Task: estimate the DFT (LDA) result for a free-standing 2D crystal of orthorhombic MoVTe₄ (Pmma, #51) (N = 2 layers).
Answer: workfunction 5.23 eV

Q: What does DFT (PBEsol) give for tetragonal Hf₄CP₄ (I4/mmm, #139)?
A: The wavenumber of the lowest-lying optical phonon at the Brillouin zone centre (negative if imaginary) is 13.93 cm⁻¹.

Q: What does DFT (PBEsol) give for the (110) surface of zinc-blende ScN (F-43m) (6.8 Å film)?
A: The conduction band minimum below the vacuum level is 2.06 eV.

Task: estimate the DFT (r2SCAN) result for the (100) facet of monoclinic Pb₃Cd₂Te₅ (C2/m, #12) (6.4-Å-thick slab).
Answer: theoretical min. direct gap 0.562 eV

Q: What does PBE0@PBE give for the (010) surface of GaAlN2 (Pmc21) (16.3 Å film)?
A: The conduction band minimum below the vacuum level is 2.72 eV.

Task: estimate the DFT (PBE) result for the (11-20) facet of trigonal Al₂Ni (P-3m1, #164) (8.3-Å-thick slab) (remark: doubtful: the k-mesh, or the interpolation on it, may be too coarse).
Answer: electronic density of states near the Fermi level (within about 0.2 eV) 0.545 states/eV per atom

Task: estimate the DFT (LDA) result for the (11-20) facet of wurtzite InSb (6.8-Å-thick slab).
Answer: valence band maximum below the vacuum level 5.11 eV
Experimentally, InSb (F-43m) has an ionisation energy of 4.8 eV (sum of gap and electron affinity).

Task: estimate the DFT (PBEsol) result for the (001) facet of orthorhombic Ta₂VSi₆ (C222, #21) (6.5-Å-thick slab).
Answer: workfunction 4.13 eV